Compound & Symmetry & Case & Theory & Result \\
\hline
CuAgGeS2Te & Cm & (010)-plane biaxial strain: +3% & r²SCAN & maximum first-shell Ge–neighbour separation r_max 2.266 Å; (010) out-of-plane strain -2.112 % \\
HfGe2 & Cmcm & -1% uniaxial strain along [001] & r²SCAN & maximum first-shell Ge–neighbour separation r_max 2.870 Å; strain averaged over the two transverse directions 0.316 % \\